Simulation summary

Crystal  Symmetry  Functional  Result
Tl3PbCe3Se8  R-3m  r2SCAN+rVV10  d$_{NN}$(Ce–Se) 2.88 Å; d$_{NN}$(Pb–Se) 3.05 Å; d$_{NN}$(Tl–Se) 3.27 Å
K2LiSbI6  R3  r2SCAN+rVV10  d$_{NN}$(Li–I) 2.92 Å; d$_{NN}$(Sb–I) 3.01 Å; d$_{NN}$(K–I) 3.46 Å
CoIr$_2$  I4/mmm, No. 139  r2SCAN  d$_{NN}$(Co–Ir) 2.60 Å
CaFe$_4$As$_3$  Pnma, No. 62  r2SCAN  d$_{NN}$(Fe–As) 2.40 Å; d$_{NN}$(Ca–As) 2.97 Å
YbPtIn  P$\bar{6}$2m, No. 189  r2SCAN  d$_{NN}$(Pt–In) 2.78 Å; d$_{NN}$(Yb–Pt) 3.03 Å
Ta$_2$MoSe$_2$S$_4$  P3m1, No. 156  r2SCAN+rVV10  d$_{NN}$(Ta–S) 2.47 Å; d$_{NN}$(Mo–Se) 2.53 Å
C$_{10}$H$_{10}$Br$_2$CdN$_2$S$_2$  Fdd2, No. 43  r2SCAN+rVV10  d$_{NN}$(N–H) 1.03 Å; d$_{NN}$(H–C) 1.08 Å; d$_{NN}$(N–C) 1.35 Å; d$_{NN}$(C–S) 1.72 Å; d$_{NN}$(H–Br) 2.36 Å; d$_{NN}$(Cd–S) 2.53 Å
Ca$_2$AgP  P2$_1$/m, No. 11  r2SCAN  d$_{NN}$(Ag–P) 2.84 Å; d$_{NN}$(Ca–P) 2.99 Å
Sc$_3$BBi  Pm$\bar{3}$m, No. 221  r2SCAN  d$_{NN}$(Sc–B) 2.34 Å; d$_{NN}$(Sc–Bi) 3.31 Å
Sc$_2$FeIr$_5$B$_2$  P4/mbm, No. 127  r2SCAN  d$_{NN}$(Ir–B) 2.19 Å; d$_{NN}$(Fe–Ir) 2.61 Å; d$_{NN}$(Sc–B) 2.63 Å
ScHfCu$_4$  F$\bar{4}$3m, No. 216  r2SCAN  minimum Cu–Cu interatomic distance 2.50 Å; d$_{NN}$(Hf–Cu) 2.93 Å; d$_{NN}$(Sc–Cu) 2.93 Å
Rb$_2$TlUCl$_8$  P2/m, No. 10  r2SCAN+U  d$_{NN}$(U–Cl) 2.53 Å; d$_{NN}$(Tl–Cl) 2.97 Å; d$_{NN}$(Rb–Cl) 3.09 Å
Dy$_9$Sb$_5$O$_5$  P4/n, No. 85  r2SCAN  d$_{NN}$(Dy–O) 2.18 Å; d$_{NN}$(Dy–Sb) 3.08 Å
TlCuPuS$_3$  Cmcm, No. 63  r2SCAN  d$_{NN}$(Cu–S) 2.29 Å; d$_{NN}$(Pu–S) 2.70 Å; d$_{NN}$(Tl–S) 3.26 Å
La$_4$RuRh$_2$  C2/m, No. 12  r2SCAN  d$_{NN}$(La–Ru) 2.83 Å; d$_{NN}$(La–Rh) 2.87 Å
YAuSnTe$_3$  Pnma, No. 62  r2SCAN+rVV10  d$_{NN}$(Au–Te) 2.67 Å; d$_{NN}$(Y–Te) 3.04 Å; d$_{NN}$(Sn–Te) 3.08 Å